Simulation summary

Formula & Space group & Case & Functional & Remark & Substitution energy E_sub [eV] \\
\hline
MgSe & P42/mnm & P substituting for Se, 1 in 16 & GGA-PBEsol & - & 2.91 \\
Al₅Au₅Sr₂ & Pmmm & Hg(Al) defect (next to 3 Al and 5 Au), 1 out of 10 & TPSS & doubtful: it includes the strain energy of another functional's geometry & 0.56 \\
chalcopyrite AgAlSe₂ & - & S(Se) defect, 1 out of 16 & MACE-MPA-0 (machine-learned potential) & - & -0.20 \\
BrCl₆Cs₂Cu & I4/mmm & I(Br) defect, 1 out of 4 & SCAN+rVV10 & doubtful: it includes the strain energy of another functional's geometry & -0.17 \\
MgSSeZn & Cm & Cu(Zn) defect (site 1 of 3), 1 out of 9 & PET-OMat-S (machine-learned potential) & - & 1.36 \\
Sn₃Sr₅ & Fmmm & As(Sn) defect (8-fold site), 1 out of 12 & HSE06 hybrid DFT & doubtful: it includes the strain energy of another functional's geometry & -0.71 \\
Co₇CuTa₃Ti & P3m1 & Ir(Co) defect (next to 6 Co), 1 out of 21 & N12 & doubtful: it includes the strain energy of another functional's geometry & -0.23 \\
Hf₄S₃Se₄Te & P3m1 & Zr(Hf) defect (site 2 of 4), 1 out of 12 & rVV10 & - & -0.08 \\